Calculated properties

Formula; Space group; Case; Theory; Remark; Result
3C-silicon carbide; -; (110)-oriented surface, 9.3 Å slab, dangling bonds saturated with H; PBEsol+D3; -; E_vac − E_VBM 5.12 eV
WTaN2; Imm2; (100)-oriented surface, film thickness 7.3 Å; vdW-DF; -; density of states within about 0.2 eV of the Fermi energy 0.492 states/eV per atom
Ca3ZnO4; P-43m; -; vdW-DF2; -; calculated energy gap 2.36 eV
NbTaC2; C2/m; (100)-oriented surface, film thickness 15.7 Å; PET-MAD-S 1.6 (machine-learned potential); -; surface energy σ 1.48 J m⁻²
GaAl3Ta2Sc2Si4; C2; -; PET-OMAD-S (machine-learned potential); -; compression modulus 122 GPa
Cd2Au3; C2/m; (001)-oriented surface, film thickness 4.7 Å; GGA-PBE; doubtful: it includes the strain energy of another functional's geometry; surface energy σ 0.58 J m⁻²
TaLaBa2O6; R-3; substitutional N on the O site (NO), with 16.7% nitrogen; GGA-PBE; -; "total spin magnetic moment of the cell 1 μ_B; largest single-site spin moment (m_max) 0.598 μ_B"
beta-Ge3N4; P63/m; C substituting for N (site 1 of 2), 1 in 16; PBE+D3(BJ); doubtful: it includes the strain energy of another functional's geometry; substitution energy E_sub 2.58 eV
In8PAs7; R3; neutral As antisite on the In site (AsIn) (site 1 of 4), 32 atoms per supercell; GGA-PBE; -; calculated HOMO-LUMO energy gap ΔEHL 0.105 eV
WSSe; Cm; sheet, 1 layer; rev-vdW-DF2; -; enthalpy of formation -0.69 eV atom⁻¹
SiGe3O8; P2; -; GGA-PBEsol; -; electron band mass 0.27 m₀
TaZrC2; R-3m; (11-20)-oriented surface, film thickness 6.4 Å; GGA-PBEsol; -; density of states within about 0.2 eV of the Fermi energy 0.441 states/eV per atom
SrSi6N8; Imm2; substitutional C on the N site (CN) (site 1 of 3), with 12.5% carbon; PBE+D3; -; "total spin magnetic moment of the cell 1 μ_B; largest single-site spin moment (m_max) 0.772 μ_B"
CuZnO2; Pmma; (110) surface, 7.9 Å film; GGA-PBEsol; -; E_vac − E_VBM 4.76 eV
SiGe; P63mc; (10-10)-oriented surface, 6.8 Å slab, dangling bonds saturated with H; r²SCAN; -; CBM depth below vacuum 3.46 eV
lithium chloride (LiCl); -; slab model of the (10-10) surface, ≈14 Å thick, Cl → F substitution at the outermost Cl sites; HSE06@PBE; -; calculated energy gap 6.99 eV
6R-tantalum(IV) sulfide; R3m; -; PBE+D3(BJ); -; density of states within about 0.2 eV of the Fermi energy 0.542 states/eV per atom
Zr2Hf2C3N; R-3m; -; GGA-PBEsol; -; density of states within about 0.4 eV of the Fermi energy 0.155 states/eV per atom
AuLa; Cmcm; (010)-oriented surface, film thickness 22.7 Å; LDA; doubtful: it includes the strain energy of another functional's geometry; surface energy σ 0.88 J m⁻²
ZnCdS2; P3m1; substitutional N on the S site (NS) (next to 3 Cd and 1 Zn), with 5.56% nitrogen; GGA-PBE; doubtful; "total spin magnetic moment of the cell 0.329 μ_B; largest single-site spin moment (m_max) 0.083 μ_B"
InAlO3; R-3c; -; GGA-PBEsol; -; electron band mass 0.28 m₀
EuGeN2; P3m1; -; PET-OMat-S (machine-learned potential); -; "elastic constant C44 7.88 GPa; polycrystalline Poisson's ratio ν (Hill average) 0.426; polycrystalline longitudinal sound velocity 3.940 km s⁻¹; speed of sound (shear waves, polycrystal) 1.415 km s⁻¹; elastic Debye temperature θD 188.8 K"
Cs2PdPt2S4; C2/m; -; GGA-PBEsol; -; calculated energy gap 1.17 eV
MoV2NbO6; R3; -; GGA-PBEsol; doubtful; "lattice parameter along the a axis 4.841 Å; cell parameter along the c axis 15.23 Å"
zirconium disilicide (ZrSi2); Cmcm; (001)-oriented surface, film thickness 7.3 Å; PBE+rVV10L; -; density of states within about 0.2 eV of the Fermi energy 0.382 states/eV per atom
Si2CGe; Pmc21; (110)-oriented surface, film thickness 6.0 Å; GGA-PBE; -; calculated energy gap 0.39 eV
SnHfS4; Imma; (110)-oriented surface, film thickness 10.2 Å; r²SCAN; -; calculated minimum direct energy gap 1.413 eV
MnTiBa2Sb4; I-4m2; -; r²SCAN; doubtful: it includes the strain energy of another functional's geometry; enthalpy of formation -0.80 eV atom⁻¹
MoWSSe3; P3m1; substitutional Nb on the Mo site (NbMo), site fraction 1/4; GFN1-xTB (tight binding); -; "calculated largest Eg near the Fermi energy 0.872 eV; calculated HOMO-LUMO energy gap ΔEHL 0.000 eV"
GaInNSb; R3m; -; GGA-PBEsol; -; atomic volume 21.4 Å³ per atom
GaAgCs2Cl6; P-3m1; -; PBE+D3(BJ); -; "average high-frequency dielectric constant 2.865; mean long-wavelength refractive index 1.693; linear birefringence (e-ray index minus o-ray index) 0.068"
ZrSiC2; R3m; (11-20)-oriented surface, film thickness 4.9 Å; HSE06; -; calculated energy gap 0.46 eV